crystal; case; theory; remark; result
rock-salt MgO; Ge replacing Mg (Ge(Mg)), total magnetic moment 1 μB for q = +1 and 0 μB for q = 0; DD-r2SCAN; "one charge is never the lowest (negative U); such values missed their lab check"; "emission width at 0 K (electron capture at charge +1) 0.78 eV; emission width at 0 K (hole capture at charge 0) 0.72 eV"
GaF3(01-12) with one added GaF3 unit; reaction Ga* + NH3(g) → Ga(NH3)* at the added Ga atom (originally bonded to 6 F), surface unit cell of 2.01 nm²; ωB97M-V//r2SCAN+rVV10; not checked against measurements; reaction energy of the ligand's uptake -1.74 eV
Ga replacing Al near the interface between an Al2O3 overlayer and Al0.25Ga0.75N(0001); 2.2 Å into the amorphous Al2O3 from interface 1, the Ga face, (0001), of Al0.25Ga0.75N against Al2O3, at a site bonded to 5 O, Fermi level at the VBM of Al0.25Ga0.75N, against α-Ga and fcc Al; DFT-r2SCAN; "one site in one model; not checked against measurements"; formation energy (charge 0) 2.86 eV
amorphous SiO2 surface with 4.1 OH groups per nm²; "band of the antisymmetric deformation of CH3 bonded to C (mixed with the scissor of CH2 bonded to two C; 2 modes per cell) at the reacting site after the step O-H* + O-Si(nPr)Cl2* → (O)2Si(nPr)Cl* + HCl (earlier: Si(nPr)Cl3 binds at O-H and loses Cl as HCl), 1.5 nm² supercell"; DFT-PBEsol; "not checked against measurements; one small patch, and a learned potential made the glass; the product may have lower forms; rough, from few k-points"; infrared intensity (per cell, summed over both in-plane directions) 11 km/mol